Computed values

With DFT-PBEsol, we obtain for the band of the C-H stretch of CH3 bonded to N (mixed with the symmetric C-H stretch of CH3 bonded to Si; the 2nd highest in wavenumber of 3 such; one mode per cell) at the reacting site after the step SiMe3(NMe2) → SiMe3* + NMe2* on clean (1̄11) facet of m-HfO₂ (supercell cross-section 1.3 nm²) (remark: not checked against measurements; the product may have lower forms; rough, from few k-points) an IR band intensity per simulation cell (sum over both field directions parallel to the surface) of 27 km/mol.

Calculations on the band of the wag of NH2 bonded to Si (one mode per cell) on amorphous Si3N4 with 4.3 NH2 and 4.3 NH per nm² (1.2 nm² cell) with rev-vdW-DF2 (remark: not checked against measurements; one small patch, and a learned potential made the glass; less sure, as it couples to atoms that were held) yield an IR intensity per cell with the field normal to the surface of 20 km/mol.

Calculations on the band of the Si-O stretch of OH bonded to Si (mixed with the motion of the slab's own bonds; the lower in wavenumber of 2 such; one mode per cell) at the reacting site after the step O-H* + SiMe2(NMe2)2 → O-SiMe2(NMe2)* + HNMe2 on α-cristobalite SiO2(101) with 4.9 single silanols per nm² (1.6 nm² cell) with rev-vdW-DF2 (remark: not checked against measurements; the product may have lower forms) yield an IR intensity per cell with the field normal to the surface of 34 km/mol.

With r²SCAN+rVV10, we obtain for the band of the O-H stretch of weakly hydrogen-bonded OH bonded to Ge (2 modes per cell) at the reacting site after the step O-H* + SiMe3(NMe2) → O-SiMe3* + HNMe2 on Ge(100)-(2×1) surface made up of H–Ge–Ge–OH dimers with all OH groups on one side of the row (supercell cross-section 1.3 nm²) (remark: not checked against measurements; this method's intensities are noisy on Si and Ge, and weak ones by twofold or more; the product may have lower forms) an IR intensity per cell with the field normal to the surface of 16 km/mol.

Calculations on the band of the O-H stretch of weakly hydrogen-bonded OH bonded to two Al (mixed with the O-H stretch of hydrogen-bonded OH bonded to two Al; one mode per cell) at the reacting site before the step O-H* + O-MoF5* → (O)2MoF4* + HF (earlier: MoF6 binds at O-H and loses F as HF) on hydroxylated alpha-Al₂O₃ (0001) carrying 15.3 × 10¹⁴ bridging OH/cm² (supercell cross-section 1.4 nm²) with r²SCAN+rVV10 (remark: not checked against measurements) yield an IR intensity per cell with the field normal to the surface of 42 km/mol.

With DFT-PBEsol, we obtain for the band of the torsion of OH2 bonded to Zn (mixed with the bend of OH bonded to Zn; 4 modes per cell) on hydroxylated wurtzite ZnO(10-10), with 3.0 terminal OH, 3.0 bridging OH and 3.0 H2O per nm² (1.3 nm² cell) (remark: not checked against measurements) an IR intensity per cell with the field normal to the surface of 14 km/mol.

Calculations on the band of the bend of SiH bonded to three Si (8 modes per cell) at the reacting site after the step Si-H* + Hf(NEtMe)4 → Si-Hf(NEtMe)3* + HNEtMe on Si(111):H with one H on every atop site (supercell cross-section 1.2 nm²) with r²SCAN+rVV10 (remark: not checked against measurements; this method's intensities are noisy on Si and Ge, and weak ones by twofold or more; the product may have lower forms) yield an IR intensity per cell with the field normal to the surface of 0.2 km/mol.

Calculations on the band of the skeletal bend at C bonded to two C and N (mixed with the skeletal bend at CH bonded to two C and Ru; the 2nd highest in wavenumber of 3 such; one mode per cell) at the reacting site after the step aniline → NHPh* + H* (aniline dissociates at a bond to H) on bare Ru(0001) surface (supercell cross-section 1.0 nm²) with DFT-PBEsol (remark: not checked against measurements; the product may have lower forms) yield an IR intensity per cell with the field normal to the surface of 0.2 km/mol.

With DFT-PBEsol, we obtain for the band of the Al-O stretch of OH2 bonded to Al (mixed with the motion of the slab's own bonds; 2 modes per cell) on AlN(0001) with OH and H₂O coadsorbed in a 3:1 ratio and occupying all top-layer Al sites (supercell cross-section 1.0 nm²) (remark: not checked against measurements; the slab has an unscreened polarization field; rough, from few k-points) an IR band intensity per simulation cell (sum over both field directions parallel to the surface) of 32 km/mol.